Computed values

crystal & symmetry & case & functional & lowest zone-center optical phonon frequency (negative if imaginary) [1/cm] \\
\hline
ordered Hf0.5Zr0.5N & P4/mmm & - & PET-OMat-S (machine-learned potential) & 169.8 \\
TaS2 & - & sheet & PBEsol & 223.2 \\
PdK2C2 & P-3m1 & +2.4% strain along the [0001] axis, no transverse cell relaxation & PET-MAD-S 1.6 (machine-learned potential) & 60.28 \\
GaZn4CdOs2 & R-3m & - & PET-OMAD-S (machine-learned potential) & 45.57 \\